Calculated properties

* HfAuGa (P-6m2), (11-20)-oriented surface, 4.5 Å thick: vdW-DF2 density of states within about 0.4 eV of the Fermi level 1.091 states/eV per atom